First-principles data

Calculations on VC (P63/mmc) (started as wurtzite) with WC yield a density of states at the Fermi energy of 0.681 states/eV per atom and a ⟨v_F⟩ of 3.678 10⁵ m/s.